Calculated properties

We ran r²SCAN+D3(BJ) on zinc-blende CdS (F-43m) and found that its Voigt–Reuss–Hill shear modulus is 16.81 GPa, its polycrystalline Young's modulus (Hill) is 46.37 GPa, its stiffness matrix element C11 is 75.99 GPa, its stiffness matrix element C12 is 58.11 GPa, its stiffness matrix element C44 is 25.62 GPa and its Poisson's ratio (Voigt–Reuss–Hill average) is 0.379. Measurements on CdS (P63mc) find a Young's modulus of 45 GPa. Measurements on CdS (hexagonal, P63mc) find a shear modulus of 15 GPa (293 K, polycrystal average from single-crystal data) and a Poisson's ratio of 0.38 (293 K, polycrystal average from single-crystal data).